Compound & Space group & Case & Theory & Result \\
\hline
ordered W0.75Mo0.25Se1.5S0.5 & P3m1 & - & r²SCAN+rVV10 & rms atomic displacement of tungsten per Cartesian direction at 298 K 0.064 Å; rms atomic displacement of molybdenum per Cartesian direction at 298 K 0.065 Å; rms atomic displacement of selenium per Cartesian direction at 298 K 0.072 Å; rms atomic displacement of sulfur per Cartesian direction at 298 K 0.073 Å \\
Ti2ZnC & P63/mmc & - & r2SCAN & pressure dependence ∂νi/∂P of the highest-frequency vibration 3.8 cm-1/GPa; Gruneisen parameter of the highest phonon mode 0.79; minimum mode Grüneisen parameter γ_min (ω ≥ 50 cm-1) 0.79; B 131 GPa \\
NaInCr2O8·2H2O & C2/m & - & r2SCAN & shortest O–H distance 0.98 Å; shortest Cr–O distance 1.60 Å; shortest In–O distance 2.14 Å; shortest Na–O distance 2.54 Å \\
CuHfS4Y & Imma & calculated at 300 K & r2SCAN & median MFP of heat-carrying phonons 58 nm; median heat-carrier speed 2.3 km/s; median phonon lifetime (heat-carrying modes) 21 ps \\